At the DFT-r2SCAN level, an O atom (neighbours Ga at 1.84 Å (which has 4 O), Ga at 1.88 Å (4 O), Ga at 2.00 Å (6 O)) in amorphous indium gallium oxide with an atomic In:Ga ratio of 1:2 (defect-free, quenched sample 8) (remark: not checked against measurements; a learned potential made the glass) shows an O 1s BE shift (initial state only) vs. mean O BE of the defect-free film of 0.29 eV.